compound, space group, functional, me* [m_0]
hexagonal LuZn3PAs2, "P-6m2, no. 187", PBEsol+U, 0.10